| Compound | Space group | System | Method | Remark | Hole mass (harmonic mean over directions) [m_e] |
|---|---|---|---|---|---|
| Sc2BiLaO6 | Pmn21, No. 31 | on the lattice of LaBiIn2O6 | r²SCAN | doubtful | 1.807 |